Simulation summary

r2SCAN with HSE06 band edges run on Ca2LaNbO6 in R3, Ca on La's site, in the growth that favours it most finished: midgap formation energy = -0.72 eV
r2SCAN with HSE06 band edges run on AlCaSiO4F in #15, titanium substituting for aluminum, in the growth regime where the defect forms most readily finished: midgap formation energy = 0.51 eV
r2SCAN with HSE06 band edges run on Ge3O4 in #135, nitrogen substituting for oxygen, Wyck. 8h, x/a = 0.1, y/b = 0.62, z/c = 0, allowed chemical potentials that minimize the defect's E_f (remark: further charges may be stable) finished: midgap formation energy = 0.88 eV
r2SCAN with HSE06 band edges run on GaMg2CuSe4 in #121, manganese substituting for magnesium, in the growth regime where the defect forms most readily finished: midgap formation energy = -0.01 eV
r2SCAN+rVV10 with HSE06 band edges run on As2TeSe2 in #12, fluorine substituting for selenium, 4i site at (0.14, 0, 0.97), under the growth conditions most favorable for the defect finished: midgap formation energy = 0.83 eV
r2SCAN+rVV10 with HSE06 band edges run on Cd4MgS5 in #160, cadmium self-interstitial, in the growth regime where the defect forms most readily (remark: further charges may be stable) finished: midgap formation energy = 0.61 eV
r2SCAN with HSE06 band edges run on rubidium niobate in #99, molybdenum substituting for niobium, in the growth regime where the defect forms most readily (remark: further charges may be stable) finished: midgap formation energy = -0.27 eV
r2SCAN with HSE06 band edges run on wollastonite-type calcium metagermanate, antimony substituting for germanium, 2i site at (0.23, 0.11, 0.32), under the growth conditions most favorable for the defect finished: midgap formation energy = 1.42 eV